{"compound": "trigonal NbSi₇C₈", "space_group": "#156", "system": "Ga dopant on a Si site (Ga_Si) (site 6 of 7), 4.76% Ga doping", "method": "RPBE", "DOS near EF (about ±0.4 eV) [states/eV per atom]": 0.124}
{"compound": "orthorhombic Mg₂SnS₃(010)", "space_group": "#71", "system": "13.7 Å slab", "method": "r2SCAN", "calculated minimum direct energy gap [eV]": 1.304}
{"compound": "GeSiCSn", "space_group": "R3m", "system": "(11-20) surface, 7.5 Å film", "method": "PBEsol", "remark": "doubtful: it includes the strain energy of another functional's geometry", "specific surface energy [J/m²]": 1.24}
{"compound": "monoclinic InGa₅As₆(010)", "space_group": "#8", "system": "18.6 Å slab", "method": "HSE06+D3(BJ)", "CBM depth below vacuum [eV]": 4.03}
{"compound": "wurtzite indium(III) antimonide(101̄0)", "system": "16.1 Å slab", "method": "PBEsol+D3(BJ)", "remark": "doubtful: it includes the strain energy of another functional's geometry", "specific surface energy [J/m²]": 0.58}
{"compound": "zinc-blende BP", "space_group": "F-43m", "system": "(110) surface, 20.9 Å film", "method": "PBE", "average distance from each atom to its closest neighbor [angstrom]": 1.952, "z_max − z_min of the slab's atomic positions [angstrom]": 19.56, "closest atom–atom distance [angstrom]": 1.895}
{"compound": "Cu3Au-type MnNi₃(111)", "system": "4.0 Å slab", "method": "PBEsol", "workfunction [eV]": 4.85}
{"compound": "monoclinic Ba₂SbVO₆", "space_group": "#6", "method": "r2SCAN", "DOS near EF (about ±0.4 eV) [states/eV per atom]": 0.121, "degree of spin polarisation around EF [%]": 63.82, "largest on-site spin moment [Bohr magnetons]": 0.448}
{"compound": "tetragonal Mn₂CoNi", "space_group": "#123", "method": "MEAM (force field)", "remark": "doubtful: it relaxed to a cell whose proportions differ from the given one's by over 8%", "lowest Γ-point phonon frequency excluding acoustic modes (imaginary reported as negative) [cm^-1]": 175.3}
{"compound": "trigonal Zr₁₀CuAuSn₆", "space_group": "#162", "method": "PET-OMat-S (machine-learned potential)", "bulk modulus B0 [GPa]": 107}
{"compound": "monoclinic KAgO₂(010)", "space_group": "#14", "system": "3.7 Å slab", "method": "PBEsol", "ionization potential [eV]": 3.89}
{"compound": "tetragonal SrMgSe₂(110)", "space_group": "#123", "system": "14.8 Å slab", "method": "HSE06@PBE", "calculated minimum direct energy gap [eV]": 1.844}
{"compound": "tetragonal BaClBr(100)", "space_group": "#129", "system": "9.9 Å slab", "method": "PBEsol", "ionization potential [eV]": 7.00}
{"compound": "rhombohedral GeBiSbTe₄", "space_group": "#160", "method": "rev-vdW-DF2", "mean atomic volume [Å3/atom]": 31.8}
{"compound": "alpha-germanium monotelluride(112̄0)", "space_group": "#160", "system": "4.2 Å slab", "measured": "GeTe (R3m): electron affinity = 4.2 eV (2e+20 carriers per cm³, from Al-Al2O3-GeTe junction, tunnelling)", "method": "HSEsol", "CBM depth below vacuum [eV]": 4.05}
{"compound": "Hf3GeO8", "space_group": "P-43m", "system": "neutral H interstitial, 24-atom cell, from the pure elements", "method": "PBE", "energy of formation [eV]": 3.59}
{"compound": "monoclinic InGa₂Al₃P₃As₃", "space_group": "#8", "method": "PBEsol", "mean atomic volume [Å3/atom]": 22.3}
{"compound": "beta-gold monoselenide(010)", "space_group": "#12", "system": "5.6 Å slab", "method": "PBEsol", "average distance from each atom to its closest neighbor [angstrom]": 2.461, "z_max − z_min of the slab's atomic positions [angstrom]": 4.193, "closest atom–atom distance [angstrom]": 2.404}
{"compound": "Ge4Si", "space_group": "C2/m", "system": "neutral Si vacancy, 30-atom cell, Si-rich", "method": "LDA", "energy of formation [eV]": 2.53}
{"compound": "bismuthinite (Bi2S3)", "space_group": "Pnma", "measured": "Bi2S3 (Pnma): smallest direct gap = 1.7 eV (electrodeposited film)", "method": "HSE06@PBE", "calculated minimum direct energy gap [eV]": 1.849}
{"compound": "tetragonal La₂Rh₂Cd", "space_group": "#127", "method": "PBEsol", "DOS near EF (about ±0.2 eV) [states/eV per atom]": 0.720}
{"compound": "rhombohedral VNiF", "space_group": "#160", "method": "PBE", "Debye characteristic temperature from elastic data [K]": 304.4}
{"compound": "orthorhombic ordered Ga₀.₇₅Al₀.₂₅As₀.₅Sb₀.₅", "space_group": "#25", "system": "neutral missing As atom (v_As) (next to 2 Al and 2 Ga), 32-atom supercell, elemental reference states", "method": "PBE+D3(BJ)", "remark": "doubtful: it includes the strain energy of another functional's geometry", "energy of formation [eV]": 3.25}
{"compound": "tin", "system": "thin (100)-oriented layer, about 9 Å thick, with germanium in place of the outermost tin", "method": "PBE", "DOS near EF (about ±0.2 eV) [states/eV per atom]": 0.540}